[r2SCAN] Ta3In in P4/mmm, +0.8% uniaxial strain along [001]: density of states within about 0.2 eV of the Fermi energy = 0.522 states/eV per atom, mean Fermi velocity ⟨vF⟩ = 4.036 10⁵ m/s, ħω_p (directional average) = 3.912 eV, ωp (basal plane) = 4.331 eV, intraband plasma frequency ωp (E ∥ c) = 2.896 eV, directionally averaged resistivity–mean free path product = 16.45 10⁻¹⁶ Ω m²
[SCAN+rVV10] RuPdSi2 in #225: density of states within about 0.2 eV of the Fermi energy = 0.828 states/eV per atom, mean Fermi velocity ⟨vF⟩ = 4.117 10⁵ m/s
[WC] SnGe in #187, [0001] axis strained uniaxially by -2%: density of states within about 0.2 eV of the Fermi energy = 0.052 states/eV per atom
[r2SCAN] MoNi2Cu in #123: density of states within about 0.2 eV of the Fermi energy = 0.693 states/eV per atom, ħω_p (directional average) = 5.681 eV, ωp (basal plane) = 5.829 eV, intraband plasma frequency ωp (E ∥ c) = 5.373 eV, directionally averaged resistivity–mean free path product = 8.692 10⁻¹⁶ Ω m², ρλ perpendicular to the c-axis = 8.454 10⁻¹⁶ Ω m²
[PBEsol] Ti3RhPt2 in #123: density of states within about 0.2 eV of the Fermi energy = 1.079 states/eV per atom, Hill-averaged shear modulus GH = 75.21 GPa, Hill-averaged Young's modulus = 202.0 GPa, stiffness matrix element C11 = 319.8 GPa, stiffness matrix element C12 = 143.8 GPa, stiffness matrix element C13 = 166.1 GPa
[LDA] Ba3Mg2 in #164: density of states within about 0.2 eV of the Fermi energy = 1.357 states/eV per atom
[PBEsol] Pt2Si in #225: density of states within about 0.2 eV of the Fermi energy = 0.566 states/eV per atom, mean Fermi velocity ⟨vF⟩ = 5.032 10⁵ m/s
[LDA (VWN)] Al4Pb in I4/m: density of states within about 0.2 eV of the Fermi energy = 0.443 states/eV per atom
[r2SCAN] TiNiCuAl in #216: density of states within about 0.2 eV of the Fermi energy = 0.479 states/eV per atom, mean Fermi velocity ⟨vF⟩ = 3.291 10⁵ m/s, ħω_p (directional average) = 3.307 eV, directionally averaged resistivity–mean free path product = 16.10 10⁻¹⁶ Ω m²
[mBEEF] CaCuAl in #189: density of states within about 0.2 eV of the Fermi energy = 0.518 states/eV per atom
[rSCAN] Mg2Cu6B in #225: density of states within about 0.2 eV of the Fermi energy = 0.248 states/eV per atom
[vdW-DF-cx] Pd2Cu2Sn in I4mm: density of states within about 0.2 eV of the Fermi energy = 0.343 states/eV per atom
[rVV10] SnGe2 in P-3m1, -0.5% biaxial strain in the (0001) plane: density of states within about 0.2 eV of the Fermi energy = 0.061 states/eV per atom
[PBEsol] HfNb3C2N2 in #156 (remark: doubtful: the average over energy may be far from the value at the Fermi level itself, and can even change the other way): density of states within about 0.2 eV of the Fermi energy = 0.439 states/eV per atom
[LDA] LaRhP in #194 (remark: doubtful: the average over energy may be far from the value at the Fermi level itself, and can even change the other way): density of states within about 0.2 eV of the Fermi energy = 0.887 states/eV per atom
[r2SCAN] Mo4WRu3 in #123, same cell size and shape as Ti4WRu3: density of states within about 0.2 eV of the Fermi energy = 1.582 states/eV per atom
[WC] WPtAl in #129: density of states within about 0.2 eV of the Fermi energy = 0.424 states/eV per atom
[HSE06] Sr6AsN in C2/m: density of states within about 0.2 eV of the Fermi energy = 0.650 states/eV per atom
[HISS] SrAg2GaSn in #107: density of states within about 0.2 eV of the Fermi energy = 0.348 states/eV per atom
[r2SCAN] Zr2Mo2C3 in #166: density of states within about 0.2 eV of the Fermi energy = 0.363 states/eV per atom
[TM] Nb6VAl in #65: density of states within about 0.2 eV of the Fermi energy = 1.159 states/eV per atom
[r2SCAN+D3(BJ)-ATM] MgSn2 in #12, same cell size and shape as InSn2: density of states within about 0.2 eV of the Fermi energy = 0.527 states/eV per atom, mean Fermi velocity ⟨vF⟩ = 10.15 10⁵ m/s
[PBEsol] In4Te3 in #166, same cell size and shape as Bi4Te3: density of states within about 0.2 eV of the Fermi energy = 0.486 states/eV per atom
[TM] MgZr3Pt2PdAl2 in #38: density of states within about 0.2 eV of the Fermi energy = 0.519 states/eV per atom
[v2-sregTM] Cr2Rh in #227: density of states within about 0.2 eV of the Fermi energy = 0.736 states/eV per atom
[r2SCAN] V2MoCr in Fm-3m: density of states within about 0.2 eV of the Fermi energy = 0.849 states/eV per atom, mean Fermi velocity ⟨vF⟩ = 5.066 10⁵ m/s
[SG4] Ag6Al in #12: density of states within about 0.2 eV of the Fermi energy = 0.283 states/eV per atom
[r2SCAN] Nb2PtAu in #123, same cell size and shape as Nb2PtNi (remark: doubtful): density of states within about 0.2 eV of the Fermi energy = 0.541 states/eV per atom, mean Fermi velocity ⟨vF⟩ = 5.325 10⁵ m/s
[AM05] CuNiSb in #129: density of states within about 0.2 eV of the Fermi energy = 0.587 states/eV per atom
[SCAN+rVV10] ZrTe2 in #166: density of states within about 0.2 eV of the Fermi energy = 0.235 states/eV per atom, mean Fermi velocity ⟨vF⟩ = 4.495 10⁵ m/s
[r2SCAN+SOC] TiCuSi2 in P4/nmm: density of states within about 0.2 eV of the Fermi energy = 0.468 states/eV per atom
[HISS] ZrSe in #187, same cell size and shape as ZrTe: density of states within about 0.2 eV of the Fermi energy = 0.067 states/eV per atom